- Al2PAs (R3m), under biaxial strain of -2.4% in the (0001) plane: HSE06@PBE calculated band gap 1.83 eV
- ScGaO3 (scandium gallium oxide) (C2/m), shear strain of +1.12% between the [001] and [010] directions: PBEsol calculated band gap 3.43 eV
- intermetallic SrFe4Pb2 (I4/mcm): PBE a 8.402 angstrom, c-axis length 7.965 angstrom
- Nd2FeScO6 (neodymium iron scandium oxide) (P4/mmm), in the unit cell of La2FeScO6: PBEsol magnetization M 0.94 μB/atom
- B2 CoAl: r²SCAN electronic density of states near the Fermi level (within about 0.2 eV) 0.406 states/eV per atom, average Fermi velocity 3.141 10⁵ m/s
- MgSiSb2 (R-3m): PET-MAD-S 1.6 (machine-learned potential) heat of formation 0.06 eV per atom
- intermetallic Mo2Ru5Co (Amm2), under biaxial strain of +2% in the (010) plane: PBE longest Ru bond length in the first coordination shell 2.819 angstrom, (010) out-of-plane strain -1.341 %
- Nb2RuNiSi2 (R-3m): PBEsol heat of formation -0.15 eV per atom
- Si3N4 (silicon nitride) (P63/m), optimized at 20 GPa from an initial P63/m cell: PBEsol+D3(BJ) enthalpy with the I-43d phase taken as zero 35.40 meV atom⁻¹
- NbWMo2 (P2/m), +2% biaxial strain in the (001) plane, other dimensions held: revTPSS electronic density of states near the Fermi level (within about 0.2 eV) 0.470 states/eV per atom, average Fermi velocity 7.063 10⁵ m/s, strain energy Es 22.46 meV atom⁻¹, half-trace of the in-plane stress tensor (compression negative) 10.98 GPa
- C (carbon), isolated sheet, strained -0.8% along both in-plane axes: AM05 (remark: without LO-TO splitting) highest Γ-point phonon frequency 1670 1/cm
- Ga3As2N, isolated sheet, in the unit cell of Ga3P2N: PBEsol average electron effective mass 0.12 m0